Simulation summary

* Cu17AlP9 (#119), (100)-oriented surface: r2SCAN meta-GGA surface energy 0.78 J/m²
* scheelite-type RbReO4, (213)-oriented surface: r2SCAN+rVV10 surface energy 0.34 J/m²
* LiZn10GaGe8Se16S12 (#5), (10-1)-oriented surface: r2SCAN+rVV10 ionization energy 5.35 eV
* BiVO3 (P21/c): r2SCAN+U density 8.51 g/cm³, energy above competing phases 57 meV/atom
* Ba4Mn3Ti(P2O7)4 (P1): r2SCAN+U bulk modulus 63 GPa
* CrB-type TaB, (041)-oriented surface: r2SCAN meta-GGA work function 4.65 eV; vs lab value: TaB (Cmcm): work function 2.9 eV
* Tb3Ni4P4 (#71): r2SCAN meta-GGA density 8.14 g/cm³, energy above competing phases 11 meV/atom, states at Fermi level 0.39 per eV per atom
* AlReO4 (#12): r2SCANh formation energy -2.37 eV per atom
* Mg10(CN2)9BrCl (#164): r2SCAN+rVV10 barrier to sliding 0.84 meV/Å²
* TiSi2 (I41/amd), (112) surface: r2SCAN meta-GGA work function 4.32 eV; vs lab value: TiSi2 (Fddd): work function 3.95 eV
* PtBe (P4/mmm), (101) surface: r2SCAN meta-GGA work function 5.43 eV
* Ni2AuSn4 (#166): r2SCAN meta-GGA magnetic moment 0.00 μB per atom
* Rh16(BSO2)(BO3)15 (#1): B3LYP magnetic moment 0.00 μB per atom
* Cs6Tl2YTe4F23 (#2): r2SCAN+rVV10 volume 22.0 Å³ per atom
* RuZn2H6 (R-3): r2SCAN meta-GGA density 4.72 g/cm³, energy above competing phases 22 meV/atom, cohesive energy 2.63 eV/atom
* K2C2O4·H2O (#15): HSE06 hybrid DFT theoretical band gap 5.33 eV